DFT results

compound; symmetry; case; method; remark; result
CN₂O₂Y₂; P-3m1; -; GGA-PBEsol; -; mean atomic volume 14 Å^3/atom
Nb4GaC2P; P-6m2; at 1.5 GPa; AM05; -; density of states within about 0.2 eV of the Fermi energy 0.371 states/eV per atom
As₃BiGa₄; P-43m; -; HSE; -; mean atomic volume 25 Å^3/atom
In₃Ti₄V; I4/mmm; uniaxially strained by +3% along [100], zero transverse strain; GGA-PBEsol; -; "density of states within about 0.2 eV of the Fermi energy 0.645 states/eV per atom; E_strain 9.590 meV atom⁻¹; σ (uniaxial, tension positive) 5.682 GPa"
AlAuCu₂; P4/mmm; -; LDA; doubtful: it includes the strain energy of another functional's geometry; formation enthalpy -0.2 eV per atom
Hf6VCrMn8; I4/mmm; on the lattice of Ti6VCrMn8; GGA-PBEsol; -; "mean nearest-neighbor separation 2.490 Å; Hf-site bond distance averaged over the first neighbor shell 2.669 Å"
Bi₂K₂Na₂Zn; R-3m; -; GGA-PBEsol; -; "calculated density 3.689 g cm⁻³; mean nearest-neighbor separation 3.049 Å; a-axis lattice constant 5.666 Å; cell parameter along the c axis 29.51 Å; mean bond length between the Na site and its 6 nearest neighbours 3.522 Å"
N₂SeZn₄; Cmcm; -; r²SCAN; -; "calculated density 6.691 g cm⁻³; mean nearest-neighbor separation 2.143 Å; a-axis lattice constant 3.294 Å; b-axis lattice constant 10.79 Å; cell parameter along the c axis 10.29 Å; Zn-site bond distance averaged over the first neighbor shell 2.152 Å"
Co₆HfSi₆TiZr; Fmm2; -; HSE; -; formation enthalpy -0.6 eV per atom
AgCd₂GaO₄; Aem2; -; BLYP; doubtful: it includes the strain energy of another functional's geometry; formation enthalpy -1.1 eV per atom
Cu₂Nb; Immm; -; PET-OMat-S (machine-learned potential); doubtful: it relaxed to a cell whose proportions differ from the given one's by over 8%; frequency of the lowest Γ-point optical mode (negative values denote imaginary frequencies) 149.1 cm⁻¹
Bi₂InSe₄; Pbam; -; MACE-MPA-0 (machine-learned potential); doubtful: it relaxed to a cell whose proportions differ from the given one's by over 8%; B0 19 GPa